First-principles data

BaGeSi3O9 [P-6c2] by DFT (r2SCAN) => n-type DOS effective mass 0.55 m_0, conduction band effective density of states Nc at 300 K 1e+19 per cm³, CB1–CB2 separation 1.28 eV, effective mass (holes) 2.9 m_0, density of states effective mass of holes 6.9 m_0, NV (300 K) 4.5e+20 per cm³
C7H3Cl2NO [P-1] by r2SCAN+rVV10 => average net Bader charge per C atom 0.29 e, average net Bader charge per H atom 0.29 e, average net Bader charge per O atom -1.21 e, average net Bader charge per N atom -1.31 e, average net Bader charge per Cl atom -0.20 e
strontium gallium selenide SrGa4Se7 [Pmn21] by r2SCAN+rVV10 => average atomic basin volume of strontium from Bader analysis 23.3 Å3, average atomic basin volume of gallium from Bader analysis 14.1 Å3, average atomic basin volume of selenium from Bader analysis 33.2 Å3
RuRhZnSb [F-43m] by DFT (r2SCAN) => perceptual lightness L* 79, CIE 1976 a* coordinate -6, color parameter b* 13, C* (CIELAB color) 14
niobium manganese germanide NbMnGe [Pnma] by DFT (r2SCAN) => magnetic moment per atom 0.8 Bohr magnetons per atom
bismuth manganese oxide BiMnO4 [Cmcm] by r2SCAN+U => energy separation to the next valence band of the same spin 0.73 eV
intermetallic Ca3Cu2 [Cmc21] by r2SCAN+rVV10 => average net Bader charge per Ca atom 1.11 e, average net Bader charge per Cu atom -1.53 e
SrRh2Al8 [Pbam] by DFT (r2SCAN) => free-carrier plasma frequency 2.74 eV, rms electron group velocity at EF 6.06 ×10⁵ m/s, ρλ 41.2 ×10⁻¹⁶ Ω m², lowest free-carrier plasma energy 1.29 eV, largest principal plasma frequency 4.27 eV, best-axis ρλ 17.7 ×10⁻¹⁶ Ω m²
Pr12Re5C15 [P-62m] by DFT (r2SCAN) => average atomic basin volume of praseodymium from Bader analysis 20.2 Å3, average atomic basin volume of rhenium from Bader analysis 21.8 Å3, average atomic basin volume of carbon from Bader analysis 14.9 Å3
titanium vanadium sulfide Ti3VS6 [R-3] by DFT (r2SCAN) => average net Bader charge per Ti atom 1.75 e, average net Bader charge per V atom 1.40 e, average net Bader charge per S atom -1.11 e
Ag2CO3 [C2/c] by r2SCAN+rVV10 => main component Vzz of the EFG tensor at Ag -11.3 ×10²¹ V/m², ηQ(Ag) 0.91, main component Vzz of the EFG tensor at C 2.63 ×10²¹ V/m², ηQ(C) 0.13
intermetallic CaPd6In [P-6m2] by DFT (r2SCAN) => perceptual lightness L* 81, CIE 1976 a* coordinate 1, color parameter b* 5, C* (CIELAB color) 5
intermetallic OsGa3 [P42/mnm] by DFT (r2SCAN) => compression modulus 136 GPa
Y4N2S3 [Pnnm] by DFT (r2SCAN) => calculated direct gap Eg^dir 1.87 eV
rock-salt MnN by DFT (r2SCAN) => perceptual lightness L* 78, CIE 1976 a* coordinate 7, color parameter b* 14, C* (CIELAB color) 16
intermetallic ScHfRuRh [P4mm] by DFT (r2SCAN) => compression modulus 173 GPa